Computed values

| Formula | Case | Theory | Remark | Net s spin on the atom (in its PAW sphere) [electrons] | Net p spin on the atom (in its PAW sphere) [electrons] | Net d spin on the atom (in its PAW sphere) [electrons] |
|---|---|---|---|---|---|---|
| amorphous mixed oxide of indium, gallium and zinc in the atomic proportions 1:1:2 | In atom (neighbours O at 2.09, 2.10, 2.13, 2.25, 2.33 and 2.56 Å; nearest metal Zn at 3.21 Å; 3.46 Å from the defect) at interstitial H (charge 0; as H on metal; nearest metals Zn at 1.6 Å, Zn at 2.1 Å, Zn at 2.8 Å, Zn at 3.2 Å and In at 3.3 Å) | HSE06 on r2SCAN geometries | a learned potential made the glass; the structure isn't a minimum in HSE06; this form is never the stable one in HSE06 | -0.001 | -0.001 | 0.000 |